Simulation summary

formula  symmetry  case  method  remark  result
Sn7 Ti10  P$\bar{3}$1m  -  r2SCAN+SOC  -  DOS near E$_{F}$ (about ±0.4 eV) 0.819 states/eV per atom
Ag5 Co7 Cu2  P3m1  Ni on the Co site (site 1 of 7), 14.3% Ni doping  optB86b-vdW  -  DOS near E$_{F}$ (about ±0.4 eV) 0.813 states/eV per atom; spin polarization P close to the Fermi level -58.82 %; total spin magnetic moment of the cell 10.72 μ_B; highest spin moment of any atom 1.733 μ_B
Al3 Pt1 Ru4 Ti2  Cm  -  HISS  -  DOS near E$_{F}$ (about ±0.4 eV) 0.253 states/eV per atom
Pd1 Pt3 Sb4 Sr2  P$\bar{4}$m2  neutral Sb-on-Sr antisite defect, supercell size: 30 atoms  r²SCAN  -  DOS near E$_{F}$ (about ±0.4 eV) 0.414 states/eV per atom
Ir3 W1  Pm$\bar{3}$m  Ta on the W site, 1/8 substitution  vdW-DF2  -  DOS near E$_{F}$ (about ±0.4 eV) 0.741 states/eV per atom
Au2 Nb1  P6/mmm  vanadium on the Nb site, 1/9 substitution  PBEsol  -  DOS near E$_{F}$ (about ±0.4 eV) 0.419 states/eV per atom; spin polarization P close to the Fermi level 9.28 %; highest spin moment of any atom 0.716 μ_B
Ta2NbGa2  P4/mbm  W substituting for Ta, 1 in 12  HSE06  -  DOS near E$_{F}$ (about ±0.4 eV) 0.268 states/eV per atom
Nb10Ge7  P-31m  neutral Ge vacancy (6-fold site), 34-atom cell  SOGGA  -  DOS near E$_{F}$ (about ±0.4 eV) 0.646 states/eV per atom
Pt1 Ta1 Zn2  P4mm  Mn on the Ta site, 1/8 substitution  r²SCAN  -  DOS near E$_{F}$ (about ±0.4 eV) 0.346 states/eV per atom; spin polarization P close to the Fermi level -1.28 %; total spin magnetic moment of the cell 2.806 μ_B; highest spin moment of any atom 3.621 μ_B
L12 TaCo$_{3}$  -  Sn on the Co site, 1/24 substitution  vdW-DF2  -  DOS near E$_{F}$ (about ±0.4 eV) 1.045 states/eV per atom
Sc3Pd2Zn7  C2/m  Ni substituting for Pd, 1 in 6  r2SCAN+rVV10  -  DOS near E$_{F}$ (about ±0.4 eV) 0.696 states/eV per atom
Cr1 Ge1 Zr1  P31m  neutral Zr vacancy, supercell size: 27 atoms  SOGGA  -  DOS near E$_{F}$ (about ±0.4 eV) 0.769 states/eV per atom; spin polarization P close to the Fermi level -5.57 %; total spin magnetic moment of the cell 18.02 μ_B; highest spin moment of any atom 2.368 μ_B
S7 Ta1 Te1 W3  P1  -  r²SCAN  doubtful  DOS near E$_{F}$ (about ±0.4 eV) 0.253 states/eV per atom
Ti$_{2}$InN MAX phase  -  Co on the Ti site, 1/16 substitution  HSE06  -  DOS near E$_{F}$ (about ±0.4 eV) 0.325 states/eV per atom; spin polarization P close to the Fermi level 2.62 %; total spin magnetic moment of the cell 3.554 μ_B; highest spin moment of any atom 1.973 μ_B
WMo7  R-3m  Nb substituting for Mo (site 1 of 3), 1 in 28  r²SCAN  -  DOS near E$_{F}$ (about ±0.4 eV) 0.571 states/eV per atom
Al4 C1 N3 Zr8  P$\bar{3}$m1  P on the N site (site 2 of 2), 1/9 substitution  HSE06  -  DOS near E$_{F}$ (about ±0.4 eV) 0.295 states/eV per atom